DFT results

RbLiNpSe3 (Cmcm); r²SCAN+rVV10; field gradient Vzz (Rb): 1.62 ×10²¹ V/m²; field gradient's asymmetry (Rb): 0.05; quadrupole coupling size (Rb): 5.24 MHz; highest NQR line (Rb): 2.62 MHz; field gradient Vzz (Li): -0.045 ×10²¹ V/m²; field gradient's asymmetry (Li): 0.96
Na2PbPuCl8 (P2/m); r²SCAN+U; field gradient Vzz (Na): 0.63 ×10²¹ V/m²; field gradient's asymmetry (Na): 0.32; quadrupole coupling size (Na): 1.60 MHz; highest NQR line (Na): 0.812 MHz; field gradient Vzz (Pb): -36.2 ×10²¹ V/m²; field gradient's asymmetry (Pb): 0.30
Y2Pt3CuSn4 (P-4m2); DFT (r2SCAN); field gradient Vzz (Y): 3.11 ×10²¹ V/m²; field gradient's asymmetry (Y): 0.20; field gradient Vzz (Cu): -0.26 ×10²¹ V/m²; field gradient's asymmetry (Cu): 0.00; quadrupole coupling size (Cu): 1.38 MHz; highest NQR line (Cu): 0.690 MHz
ScZrTi2As2 (I4mm); DFT (r2SCAN); field gradient Vzz (Sc): -2.42 ×10²¹ V/m²; field gradient's asymmetry (Sc): 0.00; quadrupole coupling size (Sc): 12.9 MHz; highest NQR line (Sc): 2.76 MHz; field gradient Vzz (Zr): -6.01 ×10²¹ V/m²; field gradient's asymmetry (Zr): 0.02
Cs2CaMnBr6 (P-3m1); r²SCAN+U+rVV10; field gradient Vzz (Cs): 2.97 ×10²¹ V/m²; field gradient's asymmetry (Cs): 0.00; quadrupole coupling size (Cs): 0.246 MHz; highest NQR line (Cs): 0.053 MHz; field gradient Vzz (Ca): -0.93 ×10²¹ V/m²; field gradient's asymmetry (Ca): 0.00
NaCl2F8 (C2/c); DFT (r2SCAN); field gradient Vzz (Na): 0.36 ×10²¹ V/m²; field gradient's asymmetry (Na): 0.04; quadrupole coupling size (Na): 0.901 MHz; highest NQR line (Na): 0.451 MHz; field gradient Vzz (Cl): -57.2 ×10²¹ V/m²; field gradient's asymmetry (Cl): 0.04
C15H13CdN3O5S (P-1); r²SCAN+rVV10; field gradient Vzz (Cd): 9.93 ×10²¹ V/m²; field gradient's asymmetry (Cd): 0.37; field gradient Vzz (S): -1.52 ×10²¹ V/m²; field gradient's asymmetry (S): 0.81; quadrupole coupling size (S): 2.55 MHz; highest NQR line (S): 1.41 MHz
C20H8NiS12 (P-1); r²SCAN+rVV10; field gradient Vzz (Ni): -14.2 ×10²¹ V/m²; field gradient's asymmetry (Ni): 0.22; quadrupole coupling size (Ni): 55.5 MHz; highest NQR line (Ni): 28.0 MHz